Crystal & Space group & Case & Theory & Remark & Result \\
\hline
3C-silicon carbide & - & point defect Fe_C, charge +2, 2 unpaired electrons, Fe relaxed off the site, like an interstitial beside a vacancy & HSE06 (partly with r²SCAN force constants) + T-matrix & not checked against measurements; the defect's scattering is probably a little low; a weak resonance can come from the cell's size; leaves out scattering by the defect's spin or reorientation; from a small supercell, whose images affect the defect strongly & resonant phonon-scattering frequency 4.0 THz \\
Al0.25Ga0.75N(0001)–Al2O3 interface structure & - & O atom (bonded to 3 Al at 1.74 to 1.84 Å; 2.8 Å from the defect's centre; 5.1 Å into the amorphous Al2O3 from the interface at the Ga face (0001) of Al0.25Ga0.75N) at an O vacancy (charge 0; 3.2 Å into the amorphous Al2O3 from the interface at the N face (000-1) of Al0.25Ga0.75N) in a stack & HSE06 ΔSCF & atoms' shifts narrowly missed their lab check; one small model of the interface; the glass has partly ordered & core-level O 1s binding-energy shift (relative to the same atom without the defect) -0.06 eV \\
RuCp2 adsorbed on bare monoclinic WO3(001) & - & coverage 0.92 per nm², intact & r²SCAN+rVV10 & the gap nearly closes, so it's sensitive to the cell and method & deformation energy of the surface 0.04 eV; deformation energy of the adsorbate 0.02 eV; interaction energy of the deformed adsorbate and surface -0.93 eV; nonlocal dispersion term of the adsorption energy -0.46 eV \\
gas-phase reaction Ti2Br8 → 2 TiBr4 & - & - & optB88-vdW//PBE0-D3(BJ) & not checked against measurements & dissociation enthalpy at 298 K 12.5 kJ/mol \\
gas-phase reaction Ru(C2H5)Cp(CO)2 + SiH(OSiH3)3 → RuHCp(CO)2 + Si(OSiH3)3(CH2CH3) & - & second reactant: a molecular model of a hydride; surface modeled: silica & PW6B95-D3(BJ)//ωB97X-D3(BJ) & not checked against measurements & reaction enthalpy at 298 K -77.1 kJ/mol \\
gas-phase reaction Al(CH3CH(CH2)CH3)2(hfac) → Al(CH3CH(CH2)CH3)(hfac) + CH3CH(CH2)CH3 & - & hfac: hexafluoroacetylacetonate & RPBE//PBE0-D3(BJ) & not checked against measurements & reaction enthalpy at 298 K 181.8 kJ/mol \\
GaN with dual cation substitution by Mg (16.7%) and Ti (16.7%) in the layered-hexagonal (h-BN-type) phase, layers held planar & - & stress-free, one quasi-random Ga32Mg8Ti8N48 cell & r²SCAN+rVV10 & - & mean Bader charge of Ga 1.70 e; mean Bader charge of Mg 1.71 e; mean Bader charge of Ti 2.06 e; mean Bader charge of N -1.76 e \\
CH3C(CH)NCHCHN adsorbed on Al/Ni-terminated NiAl(110) & - & - & rev-vdW-DF2 & - & net Bader charge on the adsorbate -2.24 e; work function change on adsorption (one adsorbate per 0.94 nm²) -1.06 eV; highest harmonic wavenumber of the adsorbate 3096 cm-1 \\
NiSi thermal ALD on Ni/Si-terminated NiSi(111) using sequential pulses of NiCl2(TMEDA), SiCl4 and H2 & - & doses: 10 Pa for 2 s then 100 Pa for 10 s then 100 Pa for 10 s, with 5 s purges, tmeda: tetramethylethylenediamine & a mean-field microkinetic model on rev-vdW-DF2 (worse than guessing on published processes) & this model missed its lab check; growth from the precursor alone may be false; the model has no sink for the precursor's carbon, so any that stays limits growth; some by-products' volatility is assumed; self-limited growth, off the film's composition; not yet steady & net Ni growth per cycle (400 °C) 0.15 atoms/nm²; net Si growth per cycle (400 °C) 0.011 atoms/nm² \\
ZnO(0001) (wurtzite, hydroxylated, 5.6 bridging OH/nm²) & - & C atom (in C2H6GaO; bonded to 2 H, C and Ga) of the adsorbed product of the step O-GaEt2* + H2O → O-GaEt(OH)* + C2H6 (earlier: GaEt3 binds at O-H and loses Et as C2H6), coverage 0.92 per nm² & PBEsol ΔSCF on r²SCAN+rVV10 geometries & not checked against measurements; the slab has an unscreened polarization field; the product may have lower forms & core-level C 1s binding-energy shift (relative to C bonded to 2 H, C and Ga in gaseous GaEt3) -1.92 eV \\
amorphous InGaZnO4 quenched at 270 K/ps & - & Ga atom (bonded to 4 O; 3.44 Å from the defect) at interstitial H (charge +1; as a hydroxyl; nearest metals Zn at 2.6 Å, Zn at 2.6 Å, Zn at 2.7 Å, In at 2.9 Å and Ga at 3.1 Å) & r2SCAN & not checked against measurements; a learned potential made the glass; without the cell's charged background, about 0.2 eV higher per unit of positive charge; with the core hole its sign may differ & initial-state Ga 1s binding-energy shift (relative to its element's mean in the defect-free film) -0.23 eV; initial-state Ga 1s binding-energy shift (relative to the same atom without the defect) -0.15 eV \\
amorphous phase of In-Ga-Zn-O with 2:1:2 cation stoichiometry & - & H atom (neighbours In at 1.84 Å (which has 5 O), In at 2.23 Å (5 O); nearest O at 2.63 and 2.82 Å) at an O vacancy holding one H (charge -1; as H on metal; the missing O was bonded to 2 In and 2 Zn; nearest metals In at 2.2 Å, In at 2.2 Å, Zn at 2.5 Å, Zn at 2.9 Å and Zn at 3.0 Å) & LAK on r²SCAN geometries & such values missed their lab check, which had only other elements; a learned potential made the glass; it may ionize in a larger cell; metals trap two of the electrons, and in HSE06 such forms are almost never as stable as charge +1; includes a lasting rearrangement of the glass & quadrupole coupling C_Q of ²H 0.035 MHz; field-gradient asymmetry η 0.73 \\
α-silicon nitride & No. 159 & point defect Nb_Si, on the 6c site with 4 N neighbours at a mean 1.74 Å & DD-RSH-CAM & this method missed its lab check on levels & zero phonon line (electron capture at charge +1) 3.86 eV; relaxation energy (electron capture at charge +1) 0.74 eV; mean phonon energy (electron capture at charge +1) 115 meV; lower bound on the Huang Rhys factor (electron capture at charge +1) 6.4; classical barrier to nonradiative capture (electron capture at charge +1) 3.30 eV; emission peak if radiative (electron capture at charge +1) 3.12 eV \\
CH3* + CH* formation from CH3CH* on the (10-11) plane of ε-TaN with a terminating N layer & - & - & harmonic transition-state theory on rev-vdW-DF2 & this method missed its lab check on barriers & log10 of the forward rate constant in s⁻¹ (200 °C) 7.2; log10 of the forward rate constant in s⁻¹ (300 °C) 8.2; log10 of the forward rate constant in s⁻¹ (400 °C) 9.0; log10 of the backward rate constant in s⁻¹ (300 °C, per site at unit coverages) 1.4 \\
SnNi2Hf2 & No. 136 & r2SCAN structure & r²SCAN with spin–orbit coupling & - & product ρλ of resistivity and mean free path (constant mean free path, along a) 37.3 ×10⁻¹⁶ Ω m²; product ρλ of resistivity and mean free path (constant mean free path, along c) 20.8 ×10⁻¹⁶ Ω m²; product ρλ of resistivity and mean free path (constant mean free path, from the conductivity's mean over directions) 29.5 ×10⁻¹⁶ Ω m² \\
shorted capacitor of wurtzite Al0.67Sc0.33N (0001) on Pt(111) and under Ti-ended TiN(111) & - & 8 cation planes thick, ordered alloy with zigzag chains of the rarer cation, fcc Pt and rock-salt TiN strained to fit the film, abrupt single-domain model, at the top electrode & LDA on r²SCAN+rVV10 geometries & the same calculation in r2SCAN+rVV10 missed its lab check; the top electrode is strained by up to 5.6%; includes any change in the interface's bonding & change in the electron barrier on polarization switching (pointing away from the electrode minus toward it) -0.88 eV \\
the gas-phase dissociative electron attachment e⁻ + Pb(OH) → Pb⁻ + OH & - & - & r²SCAN-D4//ωB97X-D3(BJ) & not checked against measurements & thermochemical threshold energy at 0 K 2.18 eV \\
atomic oxygen on bare m-ZrO2(001) & - & coverage 0.93 per nm² & r²SCAN+rVV10 & the surface is metastable, as it has a lower form & net Bader charge on the adsorbate -0.69 e; vacuum level shift on adsorption 0.11 eV; magnitude of the adsorbate's Hirshfeld spin moment 0.00 μB \\
Si (silicon) & No. 227 & Co on an interstitial site at the Shockley partial with a 30° angle between Burgers vector and dislocation line, Burgers vector 1/6⟨112⟩, line along ⟨110⟩, glide plane (111), core structure: glide set, with its core atoms paired along the line, one defect per 15.4 Å of line & dielectric-dependent r²SCAN hybrid on r²SCAN geometries & the same calculation in r2SCAN missed its lab check; for the charge and state that HSE06 prefers & binding energy to the dislocation (positive if they attract, charge +1) 0.12 eV \\
aqueous Ga-P scission with OH⁻ as the etching species (Ga(OH)2(H2O)-PH2 cluster for GaP) & - & 1 further explicit water, etchant at 1 mol/L, hydrolysis & PBE0-D3(BJ)/SMD//B3LYP-D4 & this method missed its lab check; in ωB97M-V/SMD it lies below a neighboring minimum, so is no barrier from that side; includes the metal's uptake of water; the metal may hold too few waters; with so few waters the separated reactants lie too high, so the etchant seems too reactive & Gibbs energy of the second transition state relative to the separated reactants (H transfer, 25 °C) -6.7 kJ/mol \\
bare W(110) & - & reaction Mo(MeCp)(CO)2(NO) → Mo(MeCp)(CO)(NO)* + CO* (Mo(MeCp)(CO)2(NO) = dicarbonyl(methylcyclopentadienyl)(nitrosyl)molybdenum) at a full inhibitor layer of acetic acid (bound by AcOH → C2H3O2* + ½ H2; 7.4 per nm²), less one molecule per cell,, 1.48 nm² cell & r²SCAN+rVV10 & other bonds change too; the inhibitors move aside, over an unknown barrier & Bader charge of the reacting W atom at the transition state 0.51 e; Bader charge of the reacting Mo atom at the transition state 1.73 e; Bader charge of the reacting C atom at the transition state 0.24 e \\
fluorinated bixbyite In2O3(111) slab with 10.1 F atoms per nm² of surface & - & surface In atom (bonded to 3 F and 3 O; 1.8 Å below the surface's top heavy atom) & HSE06 ΔSCF on r²SCAN+rVV10 geometries & its lab check passed, but had no case like this; one of several forms of this termination; its calibration, in a metal, may not carry over & core-level In 3d5/2 binding energy (from the vacuum level, calibrated to one measured line) 450.69 eV \\
α-aluminum oxide & - & point defect C_i, net spin 0 μB at charge 0 and 1 μB at charge -1 & HISS & - & mass-weighted displacement ΔQ between the charge states (0/-1) 2.14 amu^½ Å; largest displacement of an atom between the charge states (0/-1) 0.26 Å \\
clean (2×1)-reconstructed Si0.75Ge0.25(001) under −1.0% epitaxial strain, matched to Si & - & reaction GeH4(g) → GeH3* + H* (dissociative adsorption) at the two atoms of one dimer (bare Si and bare Si), 2.36 nm² cell & r²SCAN+rVV10 & one random arrangement of the alloy & length of the new Ge-Si bond in the product 2.37 Å; length of the new H-Si bond in the product 1.49 Å \\